- hydroxyl-terminated monoclinic HfO2(-111) with 2.3 terminal and 2.3 bridged OH per nm², band of the torsion of OH bonded to Hf (mixed with the bend of OH bonded to Hf; the higher in wavenumber of 2 such; one mode per cell) at the reacting site after the step O-H* + HfI4 → O-HfI3* + HI, computational cell 1.3 nm² in area: rev-vdW-DF2 (remark: such values missed their lab check in r2SCAN+rVV10; the product may have lower forms) harmonic normal-mode frequency 535 cm⁻¹
- splitting of chemisorbed SiH3I into adsorbed SiH2I and a hydrogen adatom on Si-terminated NbSi2(10-12): harmonic transition-state theory on RPBE//rev-vdW-DF2 (remark: it probably has a faster way to split; the saddle is mainly another motion than the bond's breaking; the reactant is unbound in this method, so this means little) log10(kf/s⁻¹) at 200 °C 10.2, log10(kf/s⁻¹) at 300 °C 10.5, log10(kf/s⁻¹) at 400 °C 10.8
- acetic acid adsorbed on bare bixbyite Y2O3(111), coverage 0.52 per nm², reacted: split into C2H3O2 (on Y) and H (on O), 1 O-H bond opened: RPBE-D3//r²SCAN+rVV10 (remark: other products may be lower) reactive adsorption energy from the gas (negative if exothermic) -2.90 eV
- polar orthorhombic (Pca21) Hf0.5Zr0.5O2 with Y on 6.25% of the cation sites and compensating vacancies on 1.56% of the O sites, (111) film at +3% biaxial strain, one quasi-random Hf15Zr15Y2O63 cell, uniform polarization reversal through the tetragonal structure: r²SCAN+rVV10 (remark: this method missed its lab check; the tetragonal structure is distorted; real films switch at far lower fields) forward-switching intrinsic Ec, from the steepest gradient of the energy–polarization path 15.2 MV/cm, theoretical intrinsic coercivity from the steepest slope of the polarization-reversal path, backward 7.1 MV/cm
- a-In2O3, O atom (bonded to 4 In; 2.75 Å from the defect) at an O vacancy (charge 0; the missing O was bonded to 4 In; nearest metals In at 1.8 Å, In at 2.2 Å, In at 2.9 Å, In at 3.0 Å and In at 3.1 Å): DFT-r2SCAN (remark: not checked against measurements; a learned potential made the glass; it may ionize in a larger cell; includes a lasting rearrangement of the glass; with the core hole its sign may differ) O 1s binding energy shift in the initial-state approximation, relative to the O mean in the pristine film 0.71 eV, initial-state ΔBE(O 1s) vs. the same atom without the defect 0.24 eV
- gas-phase electron-impact dissociative ionization POF3 + e⁻ → F⁺ + POF2 + 2e⁻: B2GP-PLYP-D3(BJ)//ωB97X-D3(BJ) (remark: not checked against measurements) Eth (thermochemical, 0 K) 23.34 eV
- OH-terminated Si(111) (one OH per top-layer Si), etch step (*Si)3Si(OH) + HBr(g) → (*Si)3SiBr + H2O(g) (HBr replacing OH), simulation box with 1.15 nm² in-plane area: HSE06-D3(BJ)//r²SCAN+rVV10 with a ωB97M-V cluster correction (remark: r2SCAN+rVV10 missed its lab check on barriers; a higher saddle may lie on the way; the saddle covers only a later part of the step; the saddle covers only part of the step) reverse barrier from the adsorbed products 0.51 eV
- low quartz (SiO2), iron interstitial (Fe_i), charge +2, spin 2, about C1 symmetry, nucleus: O with 2 Si at 1.66 to 1.67 Å and 1 Fe at 2.25 Å, 2.25 Å from the atom with the most spin: DD-PBE0 on HSE06 geometries ¹⁷O A_iso -7.49 MHz, uniaxial hyperfine constant b of the oxygen-17 nucleus (A∥ = a + 2b) -1.73 MHz, Voronoi atomic spin population ρ 0.032 electrons
- polar Pca2₁ phase of ZrO2 with 6.25 cat.% La and compensating vacancies on 1.56% of O sites, (001) layer biaxially strained by +1%, one Zr30La2O63 quasirandom cell, no configurational averaging: r²SCAN+rVV10 (remark: not checked against measurements) a-axis lattice constant 5.353 angstrom, b 5.137 angstrom, lattice parameter c 5.098 angstrom
- amorphous phase of In-Ga-Zn-O with 2:2:1 cation stoichiometry, Ga atom (bonded to 5 O at 1.89 to 2.00 Å), defect-free, melt-quenched sample 2: r²SCAN with semicore states (remark: such values missed their lab check; a learned potential made the glass) ⁷¹Ga QCC (C_Q) 9.0 MHz
- interstitial O in amorphous Ga-Zn oxide (Ga:Zn = 1:5), at a site where it rests at charge 0 as a peroxide ion, with O bonded to Zn at 1.93 Å, Zn at 2.08 Å, and O bonded to Zn at 1.94 Å, Zn at 1.98 Å, Fermi level at the conduction band minimum, against ½O2: DD-PBE0 (remark: a learned potential made the glass; not checked against measurements, and a related check on crystals missed; a single hole may be bound too weakly; one site in one model; a lower form of another sort isn't counted) energy required to form the defect in charge state -1 -0.10 eV
- amorphous InGaZnO4 generated with a cooling rate of 270 K/ps, O atom (bonded to 1 In, 1 Ga and 1 Zn at 1.85 to 2.07 Å), defect-free, melt-quenched sample 5: HSE06 on r²SCAN geometries (remark: such values missed their lab check; a learned potential made the glass) ¹⁷O C_Q 4.62 MHz
- aqueous cleavage of the Si-N bond of Si(NH2)3-NHSiH3 (a cluster model of silicon nitride) by NH2OH (by its O), associative attack at 1 molar etchant, with 3 more water molecules included explicitly: LC-ωPBE-D3(BJ)/SMD//B3LYP-D4 (remark: this method missed its lab check; ωB97M-V's Si-N barriers are far below those from measured etch rates) Δ‡G at 25 °C (greatest increase from the reactants or any preceding local minimum) 66.6 kJ mol⁻¹, log10 of the pseudo-first-order Eyring rate constant per bond in s⁻¹ at 25 °C and 1 mol/L etchant 1.1
- Mo–N(CH3)2 bond cleavage in adsorbed Mo(N(CH3)2) on Mo(111), with both fragments staying adsorbed: r²SCAN+rVV10//rev-vdW-DF2 (remark: the same calculation in rev-vdW-DF2 missed its lab check) activation energy (Ea) relative to the adsorbed reactant state 1.08 eV
- Ta (Im-3m), substitutional Cu on the Ta site at the 1/2⟨111⟩ screw dislocation, 1/2⟨111⟩ dislocation, line along ⟨111⟩, one defect every 8.5 Å along the dislocation: r²SCAN on PBEsol geometries (remark: this method missed its lab check) segregation energy to the dislocation, sign chosen so that positive means attraction 0.27 eV
- interstitial H in a metal/insulator/metal stack of amorphous SiO2 between Mo(110) electrodes, with 1.8 more O per nm², 4.9 Å from the electrode's outer plane at interface 1, in the amorphous SiO2, 8.9×10¹³ per cm²: DFT-HSE06 (remark: one site in one model; includes a wider rearrangement of the stack; only one void was searched; not checked against measurements) E_f at the electrode's EF (H2 molecule reference) -1.32 eV